{"compound": "amorphous phase of In-Ga-Zn-O with 3:2:1 cation stoichiometry", "system": "O atom (bonded to 2 Ga and 1 Zn; 3.06 Å from the defect) at an O vacancy (charge +2; the missing O was bonded to 2 In, 1 Ga and 1 Zn; nearest metals In at 2.5 Å, Zn at 2.5 Å, In at 2.6 Å, Ga at 3.1 Å and Ga at 3.1 Å)", "method": "LAK on r²SCAN geometries", "remark": "such values missed their lab check; a learned potential made the glass", "C_Q(¹⁷O) [MHz]": 5.16}
{"compound": "In-Zn-O in the amorphous phase (In:Zn at. ratio 1:2)", "system": "O atom (bonded to 2 In and 2 Zn; 3.15 Å from the defect) at an O vacancy holding one H (charge +1; as H on metal; the missing O was bonded to 4 Zn; nearest metals Zn at 1.9 Å, Zn at 1.9 Å, Zn at 2.0 Å, Zn at 2.5 Å and Zn at 3.5 Å)", "method": "HSE06 on r²SCAN geometries", "remark": "such values missed their lab check; a learned potential made the glass", "C_Q(¹⁷O) [MHz]": -2.45}
{"compound": "amorphous phase of In-Ga-Zn-O with 2:3:1 cation stoichiometry", "system": "O atom (bonded to 1 In and 2 Ga; 3.31 Å from the defect) at an O vacancy (charge +2; the missing O was bonded to 2 In and 2 Ga; nearest metals Ga at 2.2 Å, In at 2.4 Å, In at 2.5 Å, Ga at 3.0 Å and Ga at 3.3 Å)", "method": "HSE06 on r²SCAN geometries", "remark": "such values missed their lab check; a learned potential made the glass", "C_Q(¹⁷O) [MHz]": 5.93}
{"compound": "In-Ga-O in the amorphous phase (In:Ga at. ratio 2:1)", "system": "O atom (bonded to 3 In and 1 Ga at 1.97 to 2.27 Å), pristine, quenched model 4", "method": "r²SCAN with semicore states", "remark": "such values missed their lab check; a learned potential made the glass", "C_Q(¹⁷O) [MHz]": 2.72}
{"compound": "In-Zn-O in the amorphous phase (In:Zn at. ratio 2:1)", "system": "O atom (neighbours Zn at 2.04 Å (which has 4 O), In at 2.07 Å (5 O), In at 2.11 Å (5 O), Zn at 2.15 Å (4 O); 3.03 Å from the defect) at interstitial H (charge -1; as H on metal; nearest metals Zn at 1.6 Å, Zn at 2.4 Å, In at 2.7 Å, In at 3.3 Å and In at 3.4 Å)", "method": "LAK on r²SCAN geometries", "remark": "such values missed their lab check; a learned potential made the glass; usually not the lowest form at this charge", "C_Q(¹⁷O) [MHz]": 2.86, "quadrupolar asymmetry parameter ηQ": 0.72}
{"compound": "amorphous Ga-Zn oxide (Ga:Zn = 1:1)", "system": "O atom (bonded to 1 Ga and 3 Zn at 1.84 to 2.32 Å), defect-free, quenched sample 4", "method": "r²SCAN with semicore states", "remark": "such values missed their lab check; a learned potential made the glass", "C_Q(¹⁷O) [MHz]": 3.71}
{"compound": "Ga2O3 in the amorphous state", "system": "O atom (bonded to 3 Ga at 1.82 to 1.97 Å), pristine, quenched model 8", "method": "LAK on r²SCAN geometries", "remark": "such values missed their lab check; a learned potential made the glass", "C_Q(¹⁷O) [MHz]": 5.25}
{"compound": "In-Zn-O in the amorphous phase (In:Zn at. ratio 5:1)", "system": "O atom (bonded to 4 In; to 3 In without the defect; 3.23 Å from the defect) at interstitial H (charge -1; as a hydroxyl; nearest metals In at 2.6 Å, In at 3.0 Å, In at 3.0 Å, In at 3.3 Å and In at 3.3 Å)", "method": "HSE06 on r²SCAN geometries", "remark": "such values missed their lab check; a learned potential made the glass; the structure isn't a minimum in HSE06; it may ionize in a larger cell; metals trap two of the electrons, and in HSE06 such forms are almost never as stable as charge +1; includes a lasting rearrangement of the glass", "C_Q(¹⁷O) [MHz]": -3.37}
{"compound": "In-Ga-O in the amorphous phase (In:Ga at. ratio 1:5)", "system": "O atom (bonded to 2 In and 2 Ga; 3.79 Å from the defect) at an O vacancy with one H 3.0 Å away (charge -1; as H on metal; the missing O was bonded to 3 Ga; the metals nearest to the vacant site are Ga at 1.4 Å, Ga at 1.7 Å, Ga at 2.2 Å, Ga at 3.5 Å and Ga at 3.5 Å)", "method": "HSE06 on r²SCAN geometries", "remark": "such values missed their lab check; a learned potential made the glass; metals trap two of the electrons, and in HSE06 such forms are almost never as stable as charge +1; includes a lasting rearrangement of the glass", "C_Q(¹⁷O) [MHz]": 3.08}
{"compound": "Ga-Zn-O in the amorphous phase (Ga:Zn at. ratio 2:1)", "system": "O atom (bonded to 1 Ga and 2 Zn; 3.10 Å from the defect) at an O vacancy (charge +2; the missing O was bonded to 3 Ga; nearest metals Ga at 2.0 Å, Ga at 2.5 Å, Ga at 3.1 Å, Ga at 3.5 Å and Ga at 3.5 Å)", "method": "LAK on r²SCAN geometries", "remark": "such values missed their lab check; a learned potential made the glass", "C_Q(¹⁷O) [MHz]": -4.06}
{"compound": "In-Ga-O in the amorphous phase (In:Ga at. ratio 3:1)", "system": "O atom (bonded to 3 In; to 4 In without the defect; 2.81 Å from the defect) at an O vacancy holding one H (charge -1; as H on metal; the missing O was bonded to 4 In; nearest metals In at 2.0 Å, In at 2.3 Å, In at 2.3 Å, In at 2.3 Å and In at 3.6 Å)", "method": "DFT-r2SCAN", "remark": "such values missed their lab check; a learned potential made the glass; it may ionize in a larger cell; metals trap two of the electrons, and in HSE06 such forms are almost never as stable as charge +1", "C_Q(¹⁷O) [MHz]": 3.04, "quadrupolar asymmetry parameter ηQ": 0.27}
{"compound": "amorphous Ga-Zn oxide (Ga:Zn = 1:5)", "system": "O atom (bonded to 3 Ga; 2.70 Å from the defect) at an O vacancy (charge 0; the missing O was bonded to 2 Ga and 1 Zn; nearest metals Ga at 1.5 Å, Ga at 1.5 Å, Zn at 2.1 Å, Zn at 3.0 Å and Zn at 3.4 Å)", "method": "DFT-r2SCAN", "remark": "such values missed their lab check; a learned potential made the glass", "C_Q(¹⁷O) [MHz]": 6.05, "quadrupolar asymmetry parameter ηQ": 0.18}
{"compound": "Ga-Zn-O in the amorphous phase (Ga:Zn at. ratio 1:2)", "system": "O atom (bonded to 1 Ga and 2 Zn; 2.82 Å from the defect) at an O vacancy holding one H (charge +1; as H on metal; the missing O was bonded to 1 Ga and 3 Zn; nearest metals Ga at 1.8 Å, Zn at 2.0 Å, Zn at 2.3 Å, Zn at 3.1 Å and Ga at 3.4 Å)", "method": "LAK on r²SCAN geometries", "remark": "such values missed their lab check; a learned potential made the glass; includes a lasting rearrangement of the glass", "C_Q(¹⁷O) [MHz]": 5.27}
{"compound": "In-Ga-O in the amorphous phase (In:Ga at. ratio 1:2)", "system": "O atom (bonded to 3 Ga at 1.83 to 1.93 Å), pristine, quenched model 5", "method": "r²SCAN with semicore states", "remark": "such values missed their lab check; a learned potential made the glass", "C_Q(¹⁷O) [MHz]": 6.36}
{"compound": "amorphous phase of In-Ga-Zn-O with 3:1:1 cation stoichiometry", "system": "O atom (neighbours Zn at 1.84 Å (which has 3 O), Zn at 1.89 Å (4 O), In at 2.07 Å (5 O); 2.65 Å from the defect) at an O vacancy (charge 0; the missing O was bonded to 3 In and 1 Zn; nearest metals In at 1.8 Å, In at 2.1 Å, Zn at 2.4 Å, In at 2.4 Å and Ga at 2.9 Å)", "method": "HSE06 on r²SCAN geometries", "remark": "such values missed their lab check; a learned potential made the glass", "C_Q(¹⁷O) [MHz]": 5.35, "quadrupolar asymmetry parameter ηQ": 0.11}
{"compound": "amorphous In2O3", "system": "O atom (bonded to 4 In; to 3 In without the defect; 3.81 Å from the defect) at interstitial H (charge -1; as a hydroxyl; nearest metals In at 2.6 Å, In at 2.7 Å, In at 2.9 Å, In at 3.2 Å and In at 3.2 Å)", "method": "HSE06 on r²SCAN geometries", "remark": "such values missed their lab check; a learned potential made the glass; metals trap two of the electrons, and in HSE06 such forms are almost never as stable as charge +1; includes a lasting rearrangement of the glass", "C_Q(¹⁷O) [MHz]": 1.40}
{"compound": "Ga-Zn-O in the amorphous phase (Ga:Zn at. ratio 5:1)", "system": "O atom (bonded to 3 Ga; 3.55 Å from the defect) at an O vacancy (charge +2; the missing O was bonded to 3 Ga; nearest metals Ga at 2.2 Å, Ga at 2.3 Å, Ga at 2.4 Å, Ga at 2.9 Å and Ga at 3.3 Å)", "method": "DFT-r2SCAN", "remark": "such values missed their lab check; a learned potential made the glass", "C_Q(¹⁷O) [MHz]": 6.38, "quadrupolar asymmetry parameter ηQ": 0.27}